Computed values

Within hybrid DFT (HSE06), B8 beryllium selenide is found to have a magnetization M of 0.00 μB/atom.